Simulation summary

HfZrSi2O8 (space group P2) by PBE => mean distance from the Si site to its 6 nearest neighbours 1.849 Å
SrCu₂O₂ (space group I4₁/amd) by PBE => volume 15.2 Å³/atom
SnSi3O8 (space group Immm), +3% biaxial strain in the (010) plane, other dimensions held by rigid-ion Morse (force field) => energy relative to the unstrained cell 31.08 meV/atom, mean in-plane stress, positive in tension 16.69 GPa
AlB2-type ZrB₂ (space group P6/mmm) by BLYP => density of states within about 0.2 eV of the Fermi level 0.099 states/eV per atom